Q: What does HSE06@PBE give for a sheet of SnPtS2Se2 in C2/m (2 layers)?
A: The ionization energy is 5.8 eV.

Q: What does DFT (PBE) give for TiMo5 in P4/mmm?
A: The formation energy is -0.1 eV/atom.

Task: estimate the DFT (PBE) result for the (110) facet of CsRbSnBr6 in F-43m (7.9 Å film).
Answer: electron affinity 4.9 eV

Q: What does DFT (PBE) give for the point defect Va_Hf^0 (site 1 of 2) in Hf3ZrO8 in Pmm2 (24-atom cell)?
A: The mean outward shift of the defect site's first shell of neighbours is 0.181 Å and the largest shift of a host atom is 0.775 Å.